Relaxed structures from a DFT study of interstitial O near the interface of amorphous Al2O3 on bixbyite In2O3(001)

They can include metastable forms and reference structures, such as a clean host or a free molecule. Learned potentials proposed many of the starting structures, and made any amorphous part.

A periodic cell (Al44In48O139, charge +2), relaxed in r2SCAN:
231
Lattice="10.1571 0 0 0 10.1571 0 0 0 26.5713" pbc="T T T"
O 1.964 4.434 0.009
O 3.251 6.402 0.025
O 6.46 4.098 0.079
O 3.845 9.524 0.377
In 7.855 2.771 1.105
In 0.138 5.017 1.057
In 0.129 9.894 1.07
In 5.289 0.626 1.246
In 2.71 2.794 1.23
In 5.254 5.557 1.226
In 7.582 7.774 1.157
In 2.61 7.997 1.248
O 9.267 1.312 2.073
O 6.292 9.143 2.129
O 4.154 4.107 2.181
O 1.178 6.501 2.177
O 8.743 4.202 2.445
O 6.751 6.375 2.502
O 3.986 6.881 2.52
O 9.045 8.704 2.464
O 1.602 9.328 2.498
O 3.656 1.384 2.55
O 6.483 1.815 2.603
O 1.348 3.72 2.574
In 7.793 0.185 3.331
In 2.642 5.306 3.367
In 9.966 2.744 3.66
In 0.418 7.821 3.716
In 5.519 7.822 3.723
In 4.903 2.753 3.754
In 7.771 5.271 4.042
In 2.657 0.249 4.061
O 8.738 1.329 4.85
O 1.334 1.798 4.823
O 6.431 3.733 4.819
O 9.064 6.854 4.815
O 3.983 8.811 4.787
O 3.645 4.189 4.9
O 1.69 6.417 4.904
O 6.781 9.249 4.866
O 9.198 4.084 5.235
O 6.316 6.484 5.246
O 1.232 9.175 5.236
O 4.099 1.414 5.289
In 0.132 0.559 6.23
In 7.769 2.747 6.226
In 2.677 2.764 6.248
In 0.133 5.624 6.243
In 2.656 7.832 6.239
In 7.736 7.824 6.237
In 5.214 10.026 6.232
In 5.217 4.95 6.253
O 6.337 1.41 7.184
O 1.253 4.093 7.213
O 4.087 6.487 7.196
O 9.173 9.165 7.186
O 1.711 1.321 7.578
O 9.106 1.778 7.638
O 6.795 4.167 7.556
O 8.721 6.401 7.565
O 6.399 8.797 7.637
O 3.635 9.252 7.558
O 4.021 3.714 7.676
O 1.326 6.858 7.66
In 7.752 0.206 8.409
In 2.671 5.286 8.441
In 0.497 2.736 8.77
In 5.566 2.74 8.778
In 4.86 7.829 8.76
In 9.943 7.821 8.772
In 2.669 0.2 9.111
In 7.768 5.274 9.099
O 6.412 6.852 9.842
O 6.787 1.308 9.945
O 4.016 1.758 9.925
O 9.114 3.693 9.871
O 1.325 8.788 9.896
O 8.715 9.245 9.948
O 1.716 4.155 9.988
O 3.634 6.411 9.966
O 6.371 4.088 10.306
O 9.191 6.463 10.342
O 4.084 9.177 10.326
O 1.248 1.392 10.358
In 5.196 0.55 11.322
In 2.683 2.702 11.343
In 7.787 2.73 11.275
In 0.143 4.901 11.302
In 5.244 5.624 11.273
In 2.681 7.841 11.299
In 7.723 7.812 11.279
In 0.122 10.02 11.307
O 4.147 4.045 12.168
O 6.282 9.147 12.244
O 1.241 6.443 12.344
O 9.18 1.384 12.376
O 6.431 1.825 12.635
O 8.763 4.127 12.64
O 6.799 6.38 12.617
O 4.027 6.886 12.681
O 9.094 8.777 12.652
O 1.682 9.208 12.665
O 3.633 1.313 12.842
O 1.366 3.663 12.757
In 7.677 0.145 13.426
In 2.743 5.276 13.377
In 0.414 7.759 13.784
In 4.931 2.739 13.851
In 10.009 2.726 13.91
In 5.51 7.751 13.918
In 7.875 5.303 14.139
In 2.584 0.068 14.275
O 3.85 4.262 14.81
O 8.922 6.997 14.874
O 6.995 8.947 14.885
O 4.164 9.029 15.007
O 1.081 1.401 15.077
O 6.722 3.557 15.082
O 8.699 1.111 15.197
O 5.835 1.205 15.191
O 2.16 6.278 15.247
O 9.343 4.161 15.334
O 6.13 6.148 15.26
O 1.117 8.885 15.454
Al 7.274 1.99 15.778
Al 8.004 8.073 15.973
Al 4.793 0.122 16.091
Al 10.149 0.165 16.085
O 3.377 1.173 16.261
Al 6.039 4.726 16.253
Al 3.067 4.922 16.279
O 1.614 3.855 16.404
Al 1.683 7.311 16.64
Al 1.933 2.076 16.714
Al 0.071 4.754 16.718
O 9.14 9.06 16.935
O 4.644 4.087 17.117
O 0.11 6.501 17.157
O 7.478 4.851 17.389
O 7.065 7.573 17.366
O 0.656 1.055 17.522
O 7.328 2.038 17.545
O 5.591 9.866 17.583
O 2.84 6.096 17.651
O 1.474 8.474 18.027
O 9.793 3.929 18.327
Al 8.025 3.449 18.404
Al 7.598 6.287 18.404
Al 9.873 8.121 18.356
O 2.472 2.762 18.461
Al 4.195 3.173 18.543
Al 5.87 8.272 18.581
Al 6.549 0.785 18.694
O 4.165 7.952 18.987
Al 0.791 0.663 19.25
Al 2.618 8.676 19.344
O 5.054 1.794 19.372
Al 1.123 3.557 19.361
Al 3.409 6.192 19.387
O 6.231 6.565 19.427
O 8.923 6.919 19.433
O 4.31 4.534 19.648
O 6.838 9.383 19.595
O 9.768 9.502 19.611
O 2.498 0.23 19.742
O 6.955 3.874 19.715
O 7.765 1.423 20.025
O 0.339 2.142 20.152
O 1.922 4.808 20.335
O 2.138 7.287 20.307
Al 5.964 5.255 20.593
Al 8.255 9.788 20.645
Al 3.96 0.965 20.74
Al 6.483 2.518 20.887
O 4.285 6.197 21.235
Al 8.576 6.741 21.228
Al 3.689 4.2 21.415
Al 9.237 2.207 21.482
O 3.112 2.424 21.468
Al 1.672 6.153 21.631
O 5.548 1.169 21.715
O 7.346 5.609 21.732
O 5.456 3.892 21.779
O 7.919 8.323 21.784
O 3.767 9.441 21.759
O 9.15 0.495 22.004
O 10.07 6.094 21.976
O 7.759 2.877 22.086
Al 4.008 7.682 22.162
O 0.142 3.342 22.434
Al 1.789 2.707 22.7
O 1.488 0.858 22.842
O 2.518 4.57 22.774
O 2.433 7.308 22.893
Al 6.993 4.15 23.062
Al 2.949 10.095 23.179
Al 9.961 4.911 23.342
Al 6.993 8.261 23.331
Al 10.143 0.042 23.37
O 5.269 7.668 23.442
Al 5.735 1.149 23.459
O 0.083 8.54 23.941
O 6.902 9.982 23.979
O 4.11 0.881 24.106
O 6.227 5.316 24.134
O 6.192 2.683 24.154
O 8.488 4.598 24.179
O 7.973 7.321 24.433
O 1.658 2.935 24.498
O 0.935 5.794 24.485
Al 1.671 7.72 24.524
O 2.485 9.331 24.652
O 9.487 1.025 24.764
Al 2.333 4.604 24.771
Al 4.983 6.324 24.754
O 4.122 4.587 25.063
Al 7.55 5.722 25.296
O 3.295 6.904 25.29
Al 7.904 0.365 25.366
Al 9.423 7.784 25.427
Al 5.279 3.287 25.53
Al 0.451 2.203 25.564
Al 3.212 0.484 25.735
O 6.056 6.733 26.215
O 0.897 8.028 26.292
O 8.592 9.16 26.309
O 4.205 2.048 26.393
O 1.574 1.153 26.541
O 6.952 1.22 26.511
O 9.645 3.26 26.543
O 8.817 6.34 26.557

A periodic cell (Al44In48O139, charge +2), relaxed in r2SCAN:
231
Lattice="10.1571 0 0 0 10.1571 0 0 0 26.5713" pbc="T T T"
O 6.77 4.124 0.073
O 2.185 4.569 0.107
In 0.216 4.904 0.975
In 2.493 7.463 1.03
In 0.263 9.772 1.053
In 8.041 2.708 1.198
In 2.796 2.796 1.164
In 7.661 7.726 1.209
In 5.39 0.619 1.338
In 5.386 5.387 1.277
O 9.385 1.205 2.063
O 6.336 9.088 2.138
O 4.328 3.917 2.192
O 1.143 6.331 2.192
O 1.812 9.076 2.336
O 3.994 6.655 2.39
O 3.719 1.267 2.497
O 8.871 4.15 2.49
O 6.819 6.307 2.54
O 9.141 8.643 2.477
O 6.622 1.755 2.626
O 1.454 3.598 2.578
In 7.904 0.092 3.374
In 2.701 5.163 3.389
In 10.07 2.68 3.704
In 0.507 7.727 3.707
In 5.545 7.719 3.703
In 4.982 2.642 3.804
In 2.713 0.115 3.981
In 7.85 5.205 4.081
O 4.032 8.695 4.749
O 1.424 1.689 4.808
O 6.503 3.662 4.826
O 9.131 6.795 4.819
O 6.827 9.164 4.848
O 8.818 1.271 4.855
O 3.716 4.088 4.906
O 1.761 6.33 4.888
O 6.361 6.414 5.244
O 1.29 9.103 5.176
O 4.142 1.299 5.252
O 9.271 4.014 5.26
In 0.202 0.483 6.24
In 2.708 7.761 6.24
In 7.785 7.761 6.245
In 5.266 9.948 6.23
In 2.736 2.671 6.26
In 7.828 2.688 6.254
In 5.272 4.888 6.274
In 0.188 5.569 6.268
O 6.376 1.355 7.168
O 1.316 4.029 7.208
O 4.133 6.427 7.199
O 9.222 9.108 7.17
O 3.668 9.203 7.538
O 1.751 1.264 7.576
O 9.16 1.716 7.638
O 6.845 4.115 7.564
O 8.762 6.345 7.564
O 6.439 8.742 7.627
O 4.068 3.651 7.669
O 1.367 6.811 7.652
In 7.785 0.162 8.417
In 2.719 5.233 8.457
In 0.524 2.702 8.784
In 5.605 2.696 8.797
In 4.886 7.794 8.774
In 9.977 7.78 8.785
In 2.702 0.164 9.124
In 7.791 5.248 9.119
O 6.44 6.828 9.838
O 6.817 1.283 9.939
O 4.03 1.743 9.934
O 9.136 3.665 9.875
O 1.351 8.765 9.889
O 8.747 9.211 9.938
O 1.731 4.13 9.992
O 3.656 6.388 9.97
O 6.38 4.069 10.313
O 9.213 6.439 10.339
O 4.107 9.157 10.318
O 1.268 1.365 10.355
In 5.204 0.544 11.335
In 7.806 2.722 11.293
In 0.156 4.888 11.321
In 5.268 5.619 11.299
In 2.69 7.832 11.311
In 7.74 7.799 11.293
In 0.131 10.005 11.319
In 2.685 2.689 11.363
O 4.138 4.056 12.185
O 6.292 9.145 12.227
O 1.243 6.447 12.339
O 9.197 1.387 12.383
O 6.427 1.828 12.626
O 6.811 6.379 12.612
O 8.768 4.138 12.657
O 4.033 6.897 12.689
O 9.101 8.777 12.653
O 1.682 9.203 12.669
O 1.377 3.668 12.781
O 3.617 1.331 12.854
In 7.683 0.151 13.426
In 2.739 5.302 13.397
In 4.926 2.783 13.833
In 0.402 7.743 13.816
In 9.986 2.759 13.939
In 5.499 7.792 13.929
In 7.88 5.34 14.168
In 2.528 0.103 14.283
O 3.924 4.389 14.848
O 8.919 7.005 14.909
O 6.956 9.006 14.879
O 6.702 3.616 15.044
O 4.129 9.099 15.009
O 1.048 1.447 15.113
O 8.662 1.155 15.201
O 5.775 1.309 15.187
O 2.061 6.32 15.242
O 6.129 6.224 15.265
O 9.333 4.18 15.383
O 1.081 8.939 15.456
Al 7.239 2.052 15.768
Al 7.948 8.09 15.939
Al 4.739 0.223 16.065
Al 10.098 0.2 16.108
Al 5.929 4.763 16.18
O 3.32 1.238 16.325
Al 3.054 5.007 16.294
O 1.617 3.931 16.454
Al 1.667 7.389 16.654
Al 1.869 2.134 16.76
Al 0.055 4.816 16.756
O 9.081 9.078 16.927
O 4.595 4.132 17.165
O 7.39 4.903 17.347
O 0.141 6.54 17.269
O 6.984 7.661 17.358
O 7.291 2.121 17.538
O 5.592 10.003 17.53
O 0.562 1.123 17.553
O 2.991 6.281 17.585
O 1.384 8.588 18.007
Al 9.79 8.116 18.335
Al 7.958 3.544 18.39
O 9.736 3.987 18.369
Al 7.377 6.318 18.369
O 2.37 2.813 18.535
Al 5.811 8.455 18.477
Al 4.09 3.239 18.574
Al 6.509 0.882 18.678
O 4.132 8.232 18.97
Al 0.68 0.706 19.278
Al 3.734 6.427 19.279
O 5.881 6.518 19.257
Al 2.518 8.754 19.313
O 4.982 1.867 19.378
O 8.684 6.939 19.437
Al 1.024 3.58 19.452
O 6.777 9.444 19.575
O 9.685 9.507 19.64
O 6.861 3.978 19.702
O 4.133 4.593 19.705
O 2.379 0.282 19.79
O 7.68 1.478 20.009
O 2.129 7.233 20.117
O 0.229 2.172 20.226
O 1.724 4.7 20.633
Al 5.808 5.292 20.601
Al 8.17 9.865 20.641
Al 3.886 1.013 20.73
Al 6.434 2.575 20.845
O 4.304 6.324 21.23
Al 8.385 6.792 21.227
Al 1.444 6.294 21.437
O 3.031 2.418 21.514
Al 3.526 4.226 21.456
Al 9.221 2.283 21.607
O 5.523 1.192 21.674
O 3.701 9.453 21.748
O 5.35 3.914 21.781
O 7.084 5.759 21.808
O 7.819 8.397 21.8
O 9.873 6.121 21.948
O 7.718 3.042 22.019
O 9.046 0.554 22.053
Al 3.917 7.702 22.215
O 0.098 3.351 22.66
O 2.239 7.331 22.724
O 1.401 0.901 22.934
Al 1.822 2.783 22.876
Al 6.757 4.186 23.031
O 2.692 4.47 23.022
Al 2.86 10.118 23.129
Al 10.071 0.039 23.383
Al 5.686 1.158 23.398
Al 9.752 4.952 23.37
Al 6.938 8.317 23.35
O 5.19 7.835 23.535
O 4.028 0.974 23.995
O 0.02 8.534 23.954
O 6.855 10.026 24.017
O 6.233 2.671 24.088
O 8.15 4.724 24.123
O 5.517 5.258 24.412
O 0.717 5.777 24.492
O 7.808 7.296 24.479
Al 1.675 7.622 24.464
O 2.53 9.268 24.605
O 1.766 2.95 24.674
O 9.477 1.01 24.81
Al 2.38 4.799 24.848
O 3.076 6.524 25.111
Al 4.784 6.998 25.101
O 4.607 4.412 25.264
Al 7.89 0.383 25.386
Al 9.362 7.72 25.381
Al 7.416 5.667 25.473
Al 3.234 0.566 25.587
Al 0.513 2.14 25.571
Al 5.698 2.941 25.728
O 0.864 7.969 26.271
O 8.556 9.156 26.322
O 6.903 1.43 26.403
O 4.303 1.969 26.416
O 6.114 6.708 26.355
O 1.666 1.065 26.526
O 9.691 3.2 26.519
O 4.127 8.236 26.466
O 4.373 9.642 26.47
O 8.816 6.307 26.561

A periodic cell (Al44In48O139, charge +2), relaxed in r2SCAN:
231
Lattice="10.1571 0 0 0 10.1571 0 0 0 26.5713" pbc="T T T"
O 9.71 3.251 0.025
O 6.504 4.014 0.18
O 3.885 9.396 0.403
In 0.023 4.977 1.117
In 2.631 7.813 1.107
In 0.187 9.813 1.09
In 7.902 2.679 1.178
In 7.646 7.704 1.207
In 5.312 0.478 1.324
In 2.774 2.604 1.295
In 5.315 5.456 1.254
O 9.318 1.237 2.087
O 1.229 6.375 2.082
O 4.232 3.97 2.227
O 6.355 9.054 2.18
O 1.368 3.657 2.445
O 4.018 6.766 2.424
O 8.756 4.13 2.503
O 6.796 6.291 2.546
O 9.109 8.631 2.482
O 1.679 9.169 2.457
O 3.706 1.25 2.616
O 6.529 1.705 2.642
In 2.708 5.201 3.337
In 7.847 0.102 3.385
In 10.015 2.681 3.682
In 0.49 7.734 3.703
In 5.543 7.728 3.735
In 4.957 2.654 3.812
In 2.684 0.133 4.081
In 7.794 5.213 4.108
O 1.386 1.741 4.797
O 1.738 6.342 4.849
O 9.113 6.799 4.813
O 4.017 8.71 4.783
O 8.787 1.274 4.867
O 6.469 3.665 4.851
O 3.673 4.115 4.91
O 6.808 9.174 4.884
O 9.249 4.022 5.247
O 1.26 9.107 5.233
O 4.117 1.328 5.317
O 6.343 6.423 5.273
In 2.692 7.763 6.249
In 0.17 0.502 6.252
In 2.71 2.704 6.27
In 7.808 2.695 6.263
In 5.241 4.891 6.285
In 0.171 5.575 6.256
In 7.773 7.773 6.261
In 5.248 9.962 6.258
O 6.366 1.364 7.188
O 1.29 4.045 7.219
O 4.113 6.436 7.207
O 9.202 9.119 7.186
O 1.733 1.276 7.576
O 6.83 4.126 7.571
O 8.753 6.351 7.564
O 1.351 6.812 7.645
O 6.426 8.75 7.649
O 3.652 9.205 7.556
O 9.142 1.73 7.65
O 4.049 3.666 7.687
In 7.773 0.169 8.431
In 2.701 5.245 8.466
In 0.515 2.708 8.791
In 5.595 2.707 8.805
In 4.877 7.798 8.784
In 9.97 7.788 8.786
In 2.693 0.172 9.124
In 7.785 5.254 9.121
O 6.436 6.832 9.844
O 6.811 1.291 9.95
O 4.025 1.746 9.936
O 9.133 3.675 9.879
O 1.347 8.767 9.888
O 8.743 9.218 9.947
O 1.727 4.133 9.999
O 3.65 6.391 9.977
O 6.38 4.074 10.319
O 9.212 6.444 10.34
O 4.101 9.164 10.326
O 1.266 1.371 10.359
In 5.205 0.546 11.336
In 7.807 2.727 11.294
In 0.158 4.895 11.323
In 5.269 5.623 11.302
In 2.691 7.836 11.313
In 7.741 7.803 11.297
In 0.131 10.008 11.319
In 2.688 2.692 11.365
O 4.144 4.055 12.187
O 6.294 9.148 12.231
O 1.251 6.448 12.34
O 9.199 1.39 12.382
O 6.433 1.831 12.626
O 6.819 6.378 12.615
O 8.778 4.138 12.657
O 4.04 6.9 12.691
O 9.104 8.781 12.657
O 1.689 9.208 12.663
O 1.388 3.672 12.786
O 3.631 1.333 12.856
In 7.685 0.159 13.428
In 2.752 5.3 13.398
In 4.943 2.782 13.835
In 0.408 7.747 13.807
In 9.999 2.755 13.935
In 5.513 7.786 13.929
In 7.896 5.337 14.168
In 2.551 0.097 14.277
O 3.971 4.405 14.848
O 8.936 7.001 14.905
O 6.966 9.007 14.877
O 6.73 3.612 15.05
O 4.152 9.094 15.014
O 1.069 1.442 15.097
O 8.683 1.153 15.203
O 5.808 1.31 15.184
O 2.087 6.305 15.235
O 6.156 6.227 15.271
O 9.356 4.178 15.379
O 1.108 8.932 15.44
Al 7.268 2.052 15.781
Al 7.963 8.088 15.927
Al 4.77 0.225 16.057
Al 10.121 0.192 16.091
Al 5.938 4.758 16.171
O 3.347 1.237 16.301
Al 3.086 4.999 16.294
O 1.648 3.925 16.447
Al 1.708 7.383 16.636
Al 1.895 2.124 16.743
Al 0.087 4.813 16.744
O 9.107 9.067 16.907
O 4.62 4.101 17.16
O 0.184 6.535 17.254
O 7.396 4.902 17.35
O 6.998 7.674 17.351
O 0.594 1.107 17.53
O 5.625 10.038 17.529
O 7.334 2.119 17.559
O 3.052 6.287 17.567
O 1.416 8.586 17.979
Al 9.823 8.101 18.307
Al 7.98 3.561 18.393
O 9.757 3.988 18.353
Al 7.387 6.326 18.355
O 2.398 2.785 18.518
Al 5.845 8.49 18.456
Al 4.117 3.212 18.57
Al 6.541 0.905 18.701
O 4.18 8.245 18.956
O 5.893 6.491 19.241
Al 0.716 0.679 19.25
Al 3.818 6.425 19.26
Al 2.555 8.738 19.278
O 5.017 1.853 19.408
Al 1.039 3.549 19.424
O 8.711 6.935 19.403
O 6.814 9.463 19.567
O 9.715 9.486 19.612
O 6.903 3.945 19.733
O 4.169 4.573 19.69
O 2.411 0.257 19.771
O 7.718 1.485 20.081
O 2.179 7.223 20.08
O 0.233 2.137 20.174
O 1.759 4.68 20.577
Al 5.852 5.283 20.617
Al 8.219 9.838 20.632
Al 3.898 0.965 20.744
Al 6.409 2.571 20.908
O 4.351 6.34 21.205
Al 8.436 6.779 21.196
Al 3.544 4.166 21.398
Al 1.486 6.272 21.373
Al 9.133 2.25 21.507
O 3.029 2.372 21.48
O 5.497 1.188 21.737
O 5.351 3.923 21.791
O 7.163 5.735 21.767
O 7.863 8.384 21.762
O 3.702 9.455 21.774
O 9.931 6.12 21.91
O 9.092 0.531 22.03
O 7.66 2.969 22.131
Al 3.944 7.705 22.195
O 0.084 3.332 22.49
O 2.266 7.278 22.693
Al 1.76 2.715 22.78
O 2.692 4.4 22.937
O 1.449 0.865 22.96
Al 6.765 4.215 23.119
Al 2.919 10.109 23.199
Al 9.808 4.903 23.291
Al 6.989 8.336 23.31
Al 10.086 0.061 23.382
Al 5.691 1.164 23.47
O 5.241 7.839 23.496
O 0.05 8.551 23.935
O 6.9 10.027 24.004
O 8.302 4.657 24.133
O 4.082 0.858 24.154
O 6.071 2.713 24.194
O 5.933 5.33 24.333
O 0.785 5.721 24.441
O 7.915 7.343 24.425
Al 1.625 7.638 24.395
O 1.587 2.975 24.577
O 2.584 9.162 24.611
Al 2.312 4.67 24.659
O 9.462 1.019 24.81
O 3.117 6.474 24.831
Al 5.056 6.722 24.91
Al 7.476 5.744 25.303
Al 7.905 0.34 25.406
Al 9.419 7.745 25.406
Al 0.461 2.154 25.6
O 3.928 4.235 25.594
Al 3.252 0.331 25.754
Al 5.37 3.031 25.758
O 3.733 6.751 26.154
O 0.935 7.908 26.22
O 6.233 6.788 26.347
O 8.626 9.133 26.335
O 1.599 1.053 26.534
O 6.921 1.245 26.495
O 4.266 1.815 26.516
O 2.713 4.312 26.496
O 8.838 6.295 26.532

A periodic cell (Al44In48O139, charge -1, net moment 1 μB), relaxed in r2SCAN:
231
Lattice="10.1571 0 0 0 10.1571 0 0 0 26.5713" pbc="T T T"
O 1.859 4.367 0.073
O 3.84 6.37 0.182
O 6.314 3.89 0.292
O 3.861 9.433 0.406
In 0.106 4.948 1.021
In 0.244 9.828 1.047
In 7.844 2.679 1.144
In 7.647 7.713 1.13
In 2.699 7.769 1.143
In 2.73 2.806 1.199
In 5.291 0.518 1.291
In 5.341 5.46 1.394
O 9.328 1.223 2.109
O 1.202 6.402 2.178
O 6.344 9.059 2.16
O 4.157 4.018 2.288
O 8.754 4.128 2.489
O 9.101 8.638 2.465
O 1.7 9.179 2.467
O 3.654 1.327 2.574
O 1.379 3.63 2.649
O 6.841 6.35 2.585
O 6.502 1.698 2.669
O 4.016 6.79 2.727
In 7.851 0.098 3.323
In 2.65 5.223 3.388
In 9.988 2.671 3.66
In 0.476 7.746 3.675
In 4.912 2.669 3.775
In 5.563 7.772 3.762
In 2.67 0.169 4.03
In 7.818 5.217 4.078
O 6.444 3.681 4.839
O 9.111 6.815 4.84
O 4.025 8.783 4.84
O 8.752 1.268 4.878
O 1.351 1.72 4.854
O 1.711 6.355 4.936
O 6.823 9.205 4.9
O 3.656 4.133 4.969
O 1.25 9.114 5.237
O 4.106 1.36 5.323
O 9.225 4.026 5.278
O 6.36 6.433 5.312
In 0.153 0.504 6.23
In 7.783 2.693 6.227
In 2.678 7.787 6.234
In 7.771 7.785 6.248
In 5.234 9.983 6.241
In 2.689 2.71 6.257
In 5.228 4.901 6.26
In 0.159 5.587 6.251
O 6.348 1.371 7.205
O 1.269 4.053 7.236
O 4.104 6.447 7.218
O 9.197 9.127 7.207
O 1.716 1.284 7.604
O 6.81 4.121 7.575
O 8.746 6.364 7.587
O 3.643 9.212 7.585
O 9.117 1.734 7.657
O 4.029 3.674 7.715
O 1.348 6.825 7.685
O 6.419 8.764 7.66
In 7.763 0.175 8.42
In 2.688 5.252 8.45
In 0.501 2.706 8.775
In 5.579 2.709 8.79
In 4.865 7.802 8.766
In 9.958 7.79 8.783
In 2.679 0.171 9.124
In 7.771 5.25 9.105
O 6.419 6.83 9.847
O 4.019 1.736 9.941
O 9.118 3.668 9.879
O 1.329 8.77 9.906
O 6.796 1.285 9.961
O 1.717 4.135 10
O 3.637 6.39 9.982
O 8.725 9.221 9.957
O 6.373 4.07 10.321
O 4.091 9.157 10.342
O 1.25 1.372 10.374
O 9.191 6.442 10.353
In 5.194 0.539 11.337
In 7.786 2.716 11.288
In 0.139 4.883 11.306
In 5.251 5.615 11.286
In 2.683 7.829 11.308
In 7.726 7.801 11.29
In 0.121 10.003 11.32
In 2.681 2.687 11.351
O 4.141 4.039 12.165
O 6.283 9.14 12.241
O 1.231 6.437 12.333
O 9.175 1.378 12.381
O 6.422 1.822 12.646
O 8.749 4.127 12.643
O 6.8 6.375 12.612
O 4.029 6.883 12.69
O 9.094 8.775 12.658
O 1.683 9.194 12.664
O 3.624 1.309 12.846
O 1.355 3.656 12.756
In 7.671 0.139 13.437
In 2.732 5.277 13.367
In 0.398 7.735 13.804
In 4.92 2.742 13.862
In 9.985 2.742 13.921
In 5.509 7.755 13.938
In 7.863 5.318 14.153
In 2.563 0.07 14.281
O 3.815 4.256 14.797
O 8.906 6.99 14.876
O 6.972 8.971 14.888
O 4.154 9.041 15.011
O 1.06 1.423 15.057
O 6.713 3.578 15.08
O 8.676 1.135 15.197
O 5.8 1.245 15.205
O 6.09 6.149 15.249
O 2.135 6.309 15.21
O 9.331 4.178 15.337
O 1.103 8.921 15.42
Al 7.25 2.01 15.786
Al 7.993 8.085 15.952
Al 4.774 0.144 16.093
Al 10.134 0.182 16.076
O 3.337 1.175 16.24
Al 6.026 4.745 16.256
Al 3.06 4.938 16.264
O 1.597 3.889 16.385
Al 1.704 7.329 16.638
Al 1.912 2.109 16.704
Al 0.056 4.793 16.714
O 9.14 9.065 16.909
O 4.628 4.083 17.098
O 0.15 6.522 17.178
O 7.04 7.615 17.347
O 7.456 4.886 17.385
O 0.616 1.106 17.495
O 7.307 2.076 17.549
O 2.889 6.147 17.593
O 5.575 9.918 17.587
O 1.487 8.545 17.963
O 9.763 3.96 18.305
Al 9.898 8.124 18.334
O 2.447 2.796 18.431
Al 7.999 3.486 18.418
Al 7.565 6.332 18.392
Al 4.169 3.208 18.549
Al 5.856 8.322 18.582
Al 6.52 0.837 18.715
O 4.144 8.023 18.977
Al 0.762 0.717 19.227
Al 1.094 3.587 19.342
Al 2.593 8.741 19.328
O 5.022 1.831 19.366
Al 3.372 6.241 19.363
O 6.195 6.618 19.4
O 8.901 6.949 19.398
O 4.292 4.577 19.627
O 6.845 9.434 19.583
O 9.766 9.538 19.564
O 2.459 0.304 19.679
O 6.919 3.929 19.713
O 7.743 1.489 20.03
O 0.291 2.189 20.12
O 1.895 4.859 20.246
O 2.038 7.305 20.171
Al 5.925 5.337 20.603
Al 8.285 9.837 20.627
Al 3.918 1.022 20.752
Al 6.457 2.593 20.913
O 4.223 6.263 21.174
Al 8.566 6.78 21.205
O 3.08 2.498 21.447
Al 3.653 4.274 21.404
Al 9.2 2.277 21.49
Al 1.641 6.193 21.565
O 5.528 1.242 21.722
O 7.296 5.701 21.716
O 8.022 8.393 21.734
O 3.675 9.544 21.674
O 5.416 3.97 21.789
O 10.041 6.101 21.919
O 9.188 0.561 21.978
O 7.719 2.964 22.103
Al 4.029 7.76 22.143
O 0.113 3.394 22.399
Al 1.778 2.818 22.728
O 2.455 4.669 22.696
O 2.35 7.447 22.694
O 1.521 0.945 22.897
Al 6.884 4.232 23.12
O 5.373 7.992 23.166
Al 2.977 10.149 23.179
Al 9.917 4.949 23.325
Al 7.042 8.369 23.258
Al 0.015 0.11 23.37
Al 5.777 1.175 23.468
O 0.165 8.618 23.939
O 7.013 10.076 23.953
O 4.15 0.91 24.118
O 8.403 4.688 24.127
O 6.205 2.713 24.194
O 6.1 5.461 24.178
O 8.044 7.441 24.37
Al 1.757 7.699 24.424
O 1.587 3.088 24.485
O 0.778 5.882 24.474
O 2.603 9.282 24.619
O 3.15 6.544 24.75
O 9.52 1.072 24.762
Al 2.321 4.77 24.926
O 4.078 4.307 25.207
Al 7.55 5.912 25.173
Al 4.802 6.03 25.214
Al 7.982 0.353 25.388
Al 9.55 7.757 25.38
Al 0.475 2.269 25.585
Al 5.268 3.111 25.638
Al 3.251 0.397 25.759
O 6.293 6.643 26.333
O 1.018 8.009 26.275
O 8.711 9.145 26.308
O 1.593 1.137 26.506
O 6.958 1.116 26.543
O 4.219 1.88 26.475
O 8.906 6.35 26.497
O 9.529 3.191 26.556
